Simulation summary

According to r2SCAN, interstitial Ne in Ag4Zn3Al2 (P-1) has a ΔM_tot of the cell on adding one Ne atom of 0.00 Bohr magnetons.